First-principles data

HfZrC2 (P4/mmm), -1.5% [100] uniaxial strain by LDA -> N(E) within ~0.2 eV of EF 0.141 states/eV per atom, E_strained − E_unstrained 3.907 meV/atom, σ (uniaxial, tension positive) -6.761 GPa
SnGe (F-43m) by LDA (VWN) (remark: doubtful) -> N(E) within ~0.2 eV of EF 0.055 states/eV per atom
SnGe7 (R3), +3.6% biaxial (0001) strain at constant perpendicular cell length by PBEsol -> N(E) within ~0.2 eV of EF 0.299 states/eV per atom
WRuO4 (Cmmm) by PBE -> N(E) within ~0.2 eV of EF 0.489 states/eV per atom
GeYInSe4 (I-4m2) by LAK (remark: doubtful) -> N(E) within ~0.2 eV of EF 0.137 states/eV per atom
Mn6PbGeC2 (P4/mmm) by revPBE (remark: doubtful: the average over energy may be far from the value at the Fermi level itself, and can even change the other way) -> N(E) within ~0.2 eV of EF 0.935 states/eV per atom, spin polarisation near the Fermi level -26.35 %
Na3As-type Rb3As (P63/mmc), +2% biaxial strain in the (0001) plane by PBE+D4 (remark: doubtful) -> N(E) within ~0.2 eV of EF 0.097 states/eV per atom
HfNiGe2Si2 (F222) by LDA -> N(E) within ~0.2 eV of EF 0.542 states/eV per atom